GaAgClBr3 (space group P1) | DFT-r2SCAN | lowest Γ-point phonon frequency excluding acoustic modes (imaginary reported as negative): 25.65 cm⁻¹
La2N3 (space group P-3m1) | DFT (LDA) | lowest Γ-point phonon frequency excluding acoustic modes (imaginary reported as negative): 70.25 cm⁻¹
AlZnZr2 (space group P4/mmm) | SOGGA | lowest Γ-point phonon frequency excluding acoustic modes (imaginary reported as negative): 128.8 cm⁻¹
ZnCa2S3 (space group P-3m1) | DFT-r2SCAN | lowest Γ-point phonon frequency excluding acoustic modes (imaginary reported as negative): 43.88 cm⁻¹